r2SCAN gives Ba2Zn7In [P-4m2] an ε_2^inter(0.5 eV) of 59, an ε_2^inter(0.75 eV) of 35, an ε_2^inter(1 eV) of 35, an ε_2^inter(1.25 eV) of 27, an ε_2^inter(1.5 eV) of 23 and an ε_2^inter(2 eV) of 18.
r²SCAN+U gives CaWSbO6 [C2/c] a ⟨q_Bader⟩(Ca) of 1.69 e, a ⟨q_Bader⟩(W) of 2.90 e, a ⟨q_Bader⟩(Sb) of 3.03 e and a ⟨q_Bader⟩(O) of -1.27 e.
r2SCAN predicts that Sc2Ni21B6 [Fm-3m] has a ⟨V_Bader⟩(Sc) of 9.5 Å3, a ⟨V_Bader⟩(Ni) of 10.7 Å3 and a ⟨V_Bader⟩(B) of 7.2 Å3.
r²SCAN+rVV10 predicts that HgP2 [P63/mmc] has a hydrostatic pressure coefficient of the energy gap of 5.8 meV/GPa, a calculated volume deformation potential of the band gap a_V of -0.16 eV, a calculated a_V (lowest direct gap) of 2.16 eV and a modulus of hydrostatic compression of 27.1 GPa.
r2SCAN gives CrIrPt2 [P4mm] a Cr 3d orbital occupancy per atom of 4.9, a barycentre of the filled part of the Cr 3d band referenced to the Fermi energy of -2.24 eV, an Ir 5d orbital occupancy per atom of 7.9, a barycentre of the filled part of the Ir 5d band referenced to the Fermi energy of -3.33 eV, a Pt 5d orbital occupancy per atom of 8.9 and a barycentre of the filled part of the Pt 5d band referenced to the Fermi energy of -3.59 eV.
r²SCAN + SOC gives ordered Ge0.4375Si0.5625 [P1] a SO split-off energy of 0.16 eV, a valence-band spin splitting of 0.00 meV and a spin splitting Δ_CB of 0.00 meV.
r2SCAN predicts that Ti4NiC2 [Cmcm] has a K_0 of 195 GPa.
r2SCAN gives Gd2Co7 [R-3m] an ω_p of 2.63 eV, an rms electron group velocity at E_F of 1.94 ×10⁵ m/s, a ρλ of 21.1 ×10⁻¹⁶ Ω m², a lowest Drude plasma frequency of 2.48 eV, a plasma frequency along the direction where it is highest of 2.70 eV and a resistivity–mean free path product along the best axis of 19.5 ×10⁻¹⁶ Ω m².
r2SCAN predicts that Zr3CdH [Pm-3m] has an ε_2^inter(0.5 eV) of 58, an ε_2^inter(0.75 eV) of 58, an ε_2^inter(1 eV) of 50, an ε_2^inter(1.25 eV) of 44, an ε_2^inter(1.5 eV) of 30 and an ε_2^inter(2 eV) of 15.
r²SCAN+rVV10 predicts that C10H6Cd2O10 [C2/c] has a Cd 4d orbital occupancy per atom of 10, a centre of gravity of the occupied Cd 4d states with respect to the top of the valence band of -6.15 eV, a H 1s orbital occupancy per atom of 0.5, a centre of gravity of the occupied H 1s states with respect to the top of the valence band of -6.06 eV, a C 2p orbital occupancy per atom of 2.4 and a centre of gravity of the occupied C 2p states with respect to the top of the valence band of -4.94 eV.
r2SCAN gives Sr2AuGa7 [P4mm] a calculated E_gap with SO coupling of 0.00 eV.
r2SCAN gives antiperovskite Nd3AlC an ε_2^inter(3 eV) of 12 and an ε_2^inter(5 eV) of 4.9.